H/Si(110) (1 ML, on-top sites), ordered monolayer of the alkyne C8H6 (Si-H* + R-C≡CH → Si-CH=CHR*, R = phenyl), 3.19 molecules per square nanometre, with 2 in the computational cell by rev-vdW-DF2 -> average number of bonds to the surface 1 per molecule, average adsorbate–substrate bond length d(C–Si) 1.87 Å
bare Al(111), ordered monolayer of the carboxylic acid C13H10O2 (R-COOH → RCOO* + ½ H2, R = biphenyl-4-yl), 3.63 molecules per nm², 1 per cell by rev-vdW-DF2 -> average number of bonds to the surface 2 per molecule, average adsorbate–substrate bond length d(O–Al) 1.90 Å